{"formula": "a-MoO3 with 4.1 OH/nm² (Mo native oxide model)", "case": "reaction O-H* + butanal → O-(butanal·H)*, 1.46 nm² supercell", "xc": "r2SCAN+rVV10", "remark": "this method missed its lab check on barriers; from a constrained structure, not a true saddle; one patch of a glass that a learned potential made", "ETS − EIS, with the adsorbed state as initial state (IS) [eV]": 0.52, "ETS − E(separated reactants) [eV]": -0.55}
{"formula": "amorphous Si3N4 with 4.3 NH2 and 4.3 NH per nm², carrying the product of Mo(CO)6 → Mo(CO)5* + CO", "case": "reaction Mo(CO)5* + H2 → Mo(CO)4(H2)* + CO, 1.16 nm² cell", "xc": "r2SCAN+rVV10", "remark": "not checked against measurements; its edge-sharing tetrahedra may be unusually reactive; one patch of a glass that a learned potential made; the ligand could probably leave far faster unaided; the slab has a lower form", "ETS − EIS, with the adsorbed state as initial state (IS) [eV]": 1.41, "ETS − E(separated reactants) [eV]": 1.32}
{"formula": "amorphous SiO2 with 4.1 × 10¹⁴ F atoms/cm²", "case": "reaction Ru(tmm)(CO)3 → Ru(tmm)(CO)2* + CO (Ru(tmm)(CO)3 = tricarbonyl(trimethylenemethane)ruthenium), 1.45 nm² supercell", "xc": "r2SCAN+rVV10", "remark": "this method missed its lab check on barriers; a lower path may exist; one patch of a glass that a learned potential made; the slab has a lower form", "ETS − EIS, with the adsorbed state as initial state (IS) [eV]": 2.12, "ETS − E(separated reactants) [eV]": 1.41}
{"formula": "H-terminated Si(001)-(2×1) except at the reaction site", "case": "reaction Si2H6(g) → SiH3* + SiH3* (dissociative adsorption; SiH3 goes to the Si atom and SiH3 to the Ge atom) at the two atoms of one dimer (bare Si and bare Ge), 2.36 nm² surface cell", "xc": "r2SCAN+rVV10", "remark": "this method missed its lab check on barriers", "surface reaction barrier from the adsorbed reactant, E_act [eV]": 0.66, "saddle-point energy relative to the separated reactants [eV]": 0.14, "activation energy for the back reaction [eV]": 2.55, "overall barrier height, largest energy difference between any state and a later, higher one [eV]": 0.66}
{"formula": "H-terminated Si(100)-(2×1) with one H per dimer atom", "case": "reaction Si-H* + SiPh(OMe)3 → Si-SiPh(OMe)2* + MeOH (ligand exchange on a hydrogen-ended surface), 1.18 nm² surface cell", "xc": "RPBE//r2SCAN+rVV10", "remark": "not checked against measurements", "surface reaction barrier from the adsorbed reactant, E_act [eV]": 2.22, "saddle-point energy relative to the separated reactants [eV]": 2.61, "Ea,rev (from adsorbed products) [eV]": 1.32, "overall reaction barrier, maximum energy rise from any state to a subsequent state, including product desorption [eV]": 2.61}
{"formula": "Ge(001)-(2×1):H", "case": "reaction H(g) + H* → H2(g) (abstraction by a radical) at a surface Ge atom, 2.56 nm² surface cell", "xc": "r2SCAN+rVV10", "remark": "this method missed its lab check on barriers; no saddle was found", "activation energy relative to the initial point of the path [eV]": 0.00}
{"formula": "bare Si(001)-2×1 surface with one Sn atom occupying the closest equivalent top-layer position that has no bond to the site", "case": "reaction BH3(g) → BH2* + H* (dissociative adsorption) at the two atoms of one dimer (bare Si and bare Si), 2.36 nm² surface cell", "xc": "HSE06-D3(BJ)//r2SCAN+rVV10", "remark": "r2SCAN+rVV10 missed its lab check on barriers", "surface reaction barrier from the adsorbed reactant, E_act [eV]": 0.10, "saddle-point energy relative to the separated reactants [eV]": -2.02, "activation energy for the back reaction [eV]": 0.01}
{"formula": "amorphous HfO2 network", "case": "reaction Hf-O + NH3 → Hf-NH2 + H-O of one molecule with one Hf-O bond, at one 1.92 Å bond selected for low transition-state and product energies, attacked Hf coordinated by 7 O, leaving O by 2 Hf, Hf–O–Hf angle 113°", "xc": "r2SCAN on r2SCAN+rVV10 geometries", "remark": "barely checked against measurements; a learned potential made the glass; other bonds change too; probably about 0.2 eV too low, to judge by coupled cluster on molecules; the search is unsure in glasses with a metal; includes the molecule's move from another atom, where it may react more easily; the attacked bond doesn't fully break", "Ea (from the molecule's lowest state next to the bond) [eV]": 0.72}
{"formula": "clean Mo(110) surface", "case": "reaction SiMe(NMe2)3 → C7H20N3Si* + H* (by C-H scission; SiMe(NMe2)3 = tris(dimethylamino)(methyl)silane), 1.12 nm² supercell", "xc": "rev-vdW-DF2//r2SCAN+rVV10", "remark": "r2SCAN+rVV10 missed its lab check on barriers", "ETS − EIS, with the adsorbed state as initial state (IS) [eV]": 0.39, "ETS − E(separated reactants) [eV]": -1.06}
{"formula": "a-Al2O3 with an OH site density of 7.2 sites/nm²", "case": "reaction HfCl4 → HfCl3* + Cl*, 1.11 nm² supercell", "xc": "optB88-vdW//r2SCAN+rVV10", "remark": "r2SCAN+rVV10 missed its lab check on barriers; includes a surface proton's move; one patch of a glass that a learned potential made; other bonds change too; the slab has a lower form", "ETS − EIS, with the adsorbed state as initial state (IS) [eV]": 0.12}
{"formula": "4H-SiC(0001) covered with H", "case": "reaction CH3(g) + H* → CH4(g) (abstraction by a radical) at a surface Si atom, 0.98 nm² surface cell", "xc": "r2SCAN+rVV10", "remark": "this method missed its lab check on barriers", "surface reaction barrier from the adsorbed reactant, E_act [eV]": 0.14, "saddle-point energy relative to the separated reactants [eV]": 0.06, "Ea,rev (from adsorbed products) [eV]": 0.91, "overall reaction barrier, maximum energy rise from any state to a subsequent state, including product desorption [eV]": 0.14}
{"formula": "clean Pd(111) surface", "case": "etch step CH3F(g) → CH3 (on 1 Pd) + F (on 3 Pd) (CH3F breaking its C-F bond), 1.05 nm² surface cell", "xc": "rev-vdW-DF2//r2SCAN+rVV10", "remark": "not checked against measurements; its electronic state is in doubt", "forward activation barrier starting from the adsorbed reactant [eV]": 1.61, "transition-state energy vs. reactants at infinite separation [eV]": 1.40, "energy barrier for the back reaction [eV]": 1.38, "maximum energy climb along the reaction path, from any state to a later one [eV]": 1.61}
{"formula": "clean (10-10) surface of InN", "case": "reaction B(C2H5)3(g) → B(C2H5)2* + C2H5* (dissociative adsorption; B(C2H5)2 goes to the N atom and C2H5 to the In atom) at two bonded surface atoms (bare In and bare N), 1.61 nm² surface cell", "xc": "RPBE//r2SCAN+rVV10", "remark": "r2SCAN+rVV10 missed its lab check on barriers", "surface reaction barrier from the adsorbed reactant, E_act [eV]": 0.38, "saddle-point energy relative to the separated reactants [eV]": 0.36, "activation energy for the back reaction [eV]": 1.61}
{"formula": "fluorosilicate glass (SiOF) with 7% F (modelled as Si36F8O68)", "case": "reaction Si-F + H2O → Si-OH + HF of one molecule with one Si-F bond, at the bond with the lowest transition state found", "xc": "r2SCAN+rVV10", "remark": "barely checked against measurements; the glass is a bond-switching model; probably about 0.2 eV too low, to judge by coupled cluster on molecules", "Ea (from the molecule's lowest state next to the bond) [eV]": 0.38}
{"formula": "clean TiN(100)", "case": "reaction [C5H4N]* + Ru(chd)(CO)3 → [C5H4N]Ru(chd)(CO)2* + CO (Ru(chd)(CO)3 = tricarbonyl(1,3-cyclohexadiene)ruthenium) at a full inhibitor layer of pyridine (bound by pyridine → C5H4N* + ½ H2; 4.5 per nm²), 1.78 nm² supercell", "xc": "r2SCAN+rVV10", "remark": "not checked against measurements; from a constrained structure, not a true saddle; its electronic state is in doubt", "ETS − EIS, with the adsorbed state as initial state (IS) [eV]": 6.53}
{"formula": "hydroxyl-terminated β-Ga2O3(010), 5.8 terminal OH and 5.8 bridging OH per nm²", "case": "reaction O-H* + ZnMe2 → O-ZnMe* + CH4 (first ligand exchange), 1.37 nm² surface cell", "xc": "RPBE//r2SCAN+rVV10", "remark": "r2SCAN+rVV10 missed its lab check on barriers", "surface reaction barrier from the adsorbed reactant, E_act [eV]": 0.38, "saddle-point energy relative to the separated reactants [eV]": 0.64, "Ea,rev (from adsorbed products) [eV]": 1.81, "overall reaction barrier, maximum energy rise from any state to a subsequent state, including product desorption [eV]": 0.64}
{"formula": "otherwise hydrogen-terminated silicon (001)-2×1 surface in which the first atom shares its dimer with one gallium atom", "case": "reaction Cl* + H* → HCl(g) (recombinative desorption) at neighbouring atoms of two dimers in one row (Si-Cl and Si-H), hydrogen-free gallium atom, 2.36 nm² lateral cell", "xc": "r2SCAN+rVV10", "remark": "this method missed its lab check on barriers; a lower path may exist", "forward activation energy [eV]": 2.96, "Ea,rev (from adsorbed products) [eV]": 0.12, "overall reaction barrier, maximum energy rise from any state to a subsequent state, including product desorption [eV]": 3.09}
{"formula": "clean W(110) surface", "case": "reaction MoF6 → MoF6* (between the inhibitors) at a full inhibitor layer of acetylacetone (enol) (bound by Hacac → C5H7O2* + ½ H2; 2.7 per nm²), 1.48 nm² supercell", "xc": "r2SCAN+rVV10", "remark": "not checked against measurements; the adsorbed precursor is ionized, so this holds only at about one per cell; the inhibitors move aside, over an unknown barrier; the top may be a constrained point on the way into the layer", "ETS − EIS, with the adsorbed state as initial state (IS) [eV]": 0.78}
{"formula": "amorphous TiO2 with 4.1 OH per nm²", "case": "reaction BuPO3H2 → O2P(OH)Bu* + H* (by O-H scission; BuPO3H2 = butylphosphonic acid), 1.46 nm² cell", "xc": "HSE06-D3(BJ)//r2SCAN+rVV10", "remark": "r2SCAN+rVV10 missed its lab check on barriers; one patch of a glass that a learned potential made", "ETS − EIS, with the adsorbed state as initial state (IS) [eV]": 0.39, "ETS − E(separated reactants) [eV]": -1.93}